DFT results

When chlorine substituting for fluorine in MgTl2MnF6 (space group Fm-3m) (1-in-18 replacement) is calculated with SOGGA, the net spin magnetisation per cell is 15 μ_B and the largest on-site spin moment is 4.563 μ_B.
When molybdenum substituting for zinc in stannite Cu2ZnSiTe4 (space group I-42m) (1-in-4 replacement) is calculated with DFT-LDA (remark: doubtful: the moment doesn't fit the electron count, so bands are partly filled on this k-mesh), the net spin magnetisation per cell is 1.775 μ_B and the largest on-site spin moment is 1.004 μ_B.